Q: What does r2SCAN+rVV10 give for CoPt2Te6 [No. 162]?
A: The average partial charge on cobalt by Bader partitioning is 0.15 e, the average partial charge on platinum by Bader partitioning is -0.46 e and the average partial charge on tellurium by Bader partitioning is 0.13 e.

Task: estimate the DFT-r2SCAN result for Na2Mn2S3 [No. 15].
Answer: average partial charge on sodium by Bader partitioning 0.86 e, average partial charge on manganese by Bader partitioning 1.15 e and average partial charge on sulfur by Bader partitioning -1.34 e

Task: estimate the r2SCAN+rVV10 result for C11H11N3S2 [P-1].
Answer: average partial charge on carbon by Bader partitioning 0.23 e, average partial charge on hydrogen by Bader partitioning 0.06 e, average partial charge on nitrogen by Bader partitioning -1.28 e and average partial charge on sulfur by Bader partitioning 0.35 e

Q: What does DFT-r2SCAN give for Hf2PdPt3 [No. 99]?
A: The average partial charge on hafnium by Bader partitioning is 1.91 e, the average partial charge on palladium by Bader partitioning is -0.66 e and the average partial charge on platinum by Bader partitioning is -1.05 e.

Task: estimate the r2SCAN+rVV10 result for Ba2NpS6 [No. 137].
Answer: average partial charge on barium by Bader partitioning 1.50 e, average partial charge on neptunium by Bader partitioning 2.01 e and average partial charge on sulfur by Bader partitioning -0.84 e

Task: estimate the DFT-r2SCAN result for Y2W2Ge2C [No. 12].
Answer: average partial charge on yttrium by Bader partitioning 1.72 e, average partial charge on tungsten by Bader partitioning 0.30 e, average partial charge on germanium by Bader partitioning -1.11 e and average partial charge on carbon by Bader partitioning -1.82 e

Q: What does DFT-r2SCAN give for YMo6Se8 [No. 148]?
A: The average partial charge on yttrium by Bader partitioning is 1.99 e, the average partial charge on molybdenum by Bader partitioning is 0.82 e and the average partial charge on selenium by Bader partitioning is -0.86 e.

Q: What does DFT-r2SCAN give for 15R-ZnS [R3m]?
A: The average partial charge on zinc by Bader partitioning is 0.97 e and the average partial charge on sulfur by Bader partitioning is -0.97 e.

Q: What does r2SCAN+U+rVV10 give for NaCo2(SO3)2(OH)·H2O [No. 2]?
A: The average partial charge on sodium by Bader partitioning is 0.90 e, the average partial charge on cobalt by Bader partitioning is 1.46 e, the average partial charge on hydrogen by Bader partitioning is 0.62 e, the average partial charge on sulfur by Bader partitioning is 2.60 e and the average partial charge on oxygen by Bader partitioning is -1.36 e.

Task: estimate the DFT-r2SCAN result for Hf2Co2Ir2ZnAl [No. 115].
Answer: average partial charge on hafnium by Bader partitioning 1.68 e, average partial charge on cobalt by Bader partitioning -0.44 e, average partial charge on iridium by Bader partitioning -2.28 e, average partial charge on zinc by Bader partitioning 0.26 e and average partial charge on aluminum by Bader partitioning 1.84 e

Task: estimate the r2SCAN+rVV10 result for MoBi2S [C2/m].
Answer: average partial charge on molybdenum by Bader partitioning 0.85 e, average partial charge on bismuth by Bader partitioning -0.02 e and average partial charge on sulfur by Bader partitioning -0.81 e

Task: estimate the DFT-r2SCAN result for La2VRh3As4 [No. 115].
Answer: average partial charge on lanthanum by Bader partitioning 1.58 e, average partial charge on vanadium by Bader partitioning 0.93 e, average partial charge on rhodium by Bader partitioning -0.60 e and average partial charge on arsenic by Bader partitioning -0.58 e

Task: estimate the r2SCAN+rVV10 result for Ca2GaGeAs [P21/m].
Answer: average partial charge on calcium by Bader partitioning 1.42 e, average partial charge on gallium by Bader partitioning 0.03 e, average partial charge on germanium by Bader partitioning -1.27 e and average partial charge on arsenic by Bader partitioning -1.60 e

Task: estimate the r2SCAN+U result for MgCdMnCl6 [No. 102].
Answer: average partial charge on magnesium by Bader partitioning 1.75 e, average partial charge on cadmium by Bader partitioning 1.25 e, average partial charge on manganese by Bader partitioning 1.48 e and average partial charge on chlorine by Bader partitioning -0.75 e

Task: estimate the r2SCAN+U result for CsUNb2O8 [No. 164].
Answer: average partial charge on cesium by Bader partitioning 0.91 e, average partial charge on uranium by Bader partitioning 2.97 e, average partial charge on niobium by Bader partitioning 2.70 e and average partial charge on oxygen by Bader partitioning -1.16 e

Q: What does DFT-r2SCAN give for Ti8MnGe2 [Immm]?
A: The average partial charge on titanium by Bader partitioning is 0.77 e, the average partial charge on manganese by Bader partitioning is -2.18 e and the average partial charge on germanium by Bader partitioning is -2.00 e.

Task: estimate the r2SCAN+rVV10 result for Ba2MnSbSe5 [No. 36].
Answer: average partial charge on barium by Bader partitioning 1.45 e, average partial charge on manganese by Bader partitioning 1.10 e, average partial charge on antimony by Bader partitioning 1.04 e and average partial charge on selenium by Bader partitioning -1.01 e

Task: estimate the DFT-r2SCAN result for NaLi3GeO4 [No. 88].
Answer: average partial charge on sodium by Bader partitioning 0.88 e, average partial charge on lithium by Bader partitioning 0.89 e, average partial charge on germanium by Bader partitioning 2.37 e and average partial charge on oxygen by Bader partitioning -1.48 e

Task: estimate the DFT-r2SCAN result for SrAgAlF6 [No. 163].
Answer: average partial charge on silver by Bader partitioning 0.78 e, average partial charge on strontium by Bader partitioning 1.76 e, average partial charge on aluminum by Bader partitioning 2.64 e and average partial charge on fluorine by Bader partitioning -0.86 e

Task: estimate the DFT-r2SCAN result for ScCo4Ga8 [I4/mmm].
Answer: average partial charge on scandium by Bader partitioning 1.55 e, average partial charge on cobalt by Bader partitioning -0.40 e and average partial charge on gallium by Bader partitioning 0.01 e

Q: What does DFT-r2SCAN give for Hf4W2C3P3 [No. 15]?
A: The average partial charge on hafnium by Bader partitioning is 1.88 e, the average partial charge on tungsten by Bader partitioning is 1.24 e, the average partial charge on carbon by Bader partitioning is -1.96 e and the average partial charge on phosphorus by Bader partitioning is -1.38 e.

Task: estimate the DFT-r2SCAN result for CsK2Ho(PO4)2 [P-3m1].
Answer: average partial charge on cesium by Bader partitioning 0.88 e, average partial charge on potassium by Bader partitioning 0.87 e, average partial charge on holmium by Bader partitioning 2.30 e, average partial charge on phosphorus by Bader partitioning 3.86 e and average partial charge on oxygen by Bader partitioning -1.58 e

Task: estimate the DFT-r2SCAN result for MnZn8 [I4/mmm].
Answer: average partial charge on manganese by Bader partitioning 0.45 e and average partial charge on zinc by Bader partitioning -0.06 e

Q: What does DFT-r2SCAN give for SrRuSn3 [No. 107]?
A: The average partial charge on strontium by Bader partitioning is 1.40 e, the average partial charge on ruthenium by Bader partitioning is -0.95 e and the average partial charge on tin by Bader partitioning is -0.15 e.

Task: estimate the DFT-r2SCAN result for Y2NiGe6 [Cmmm].
Answer: average partial charge on yttrium by Bader partitioning 1.63 e, average partial charge on nickel by Bader partitioning -0.37 e and average partial charge on germanium by Bader partitioning -0.48 e

Q: What does DFT-r2SCAN give for ScNiIrZn [No. 47]?
A: The average partial charge on scandium by Bader partitioning is 1.57 e, the average partial charge on nickel by Bader partitioning is -0.42 e, the average partial charge on iridium by Bader partitioning is -1.30 e and the average partial charge on zinc by Bader partitioning is 0.16 e.

Task: estimate the r2SCAN+rVV10 result for C6H4N2S4 [P21/c].
Answer: average partial charge on carbon by Bader partitioning 0.01 e, average partial charge on hydrogen by Bader partitioning 0.14 e, average partial charge on nitrogen by Bader partitioning -0.83 e and average partial charge on sulfur by Bader partitioning 0.26 e

Task: estimate the DFT-r2SCAN result for Sr2CaPdPt8 [No. 166].
Answer: average partial charge on strontium by Bader partitioning 1.38 e, average partial charge on calcium by Bader partitioning 1.50 e, average partial charge on palladium by Bader partitioning -0.38 e and average partial charge on platinum by Bader partitioning -0.48 e

Task: estimate the DFT-r2SCAN result for HfAlB4 [No. 71].
Answer: average partial charge on hafnium by Bader partitioning 1.66 e, average partial charge on aluminum by Bader partitioning 2.13 e and average partial charge on boron by Bader partitioning -0.95 e

Q: What does r2SCAN+U give for Ca2W3O8 [No. 8]?
A: The average partial charge on calcium by Bader partitioning is 1.63 e, the average partial charge on tungsten by Bader partitioning is 2.30 e and the average partial charge on oxygen by Bader partitioning is -1.27 e.

Task: estimate the r2SCAN+rVV10 result for C18H14BrN [No. 1].
Answer: average partial charge on carbon by Bader partitioning 0.03 e, average partial charge on hydrogen by Bader partitioning 0.07 e, average partial charge on nitrogen by Bader partitioning -1.31 e and average partial charge on bromine by Bader partitioning -0.10 e

Task: estimate the r2SCAN+U result for Ba3Fe2TiO9 [No. 164].
Answer: average partial charge on barium by Bader partitioning 1.58 e, average partial charge on iron by Bader partitioning 1.94 e, average partial charge on titanium by Bader partitioning 2.33 e and average partial charge on oxygen by Bader partitioning -1.22 e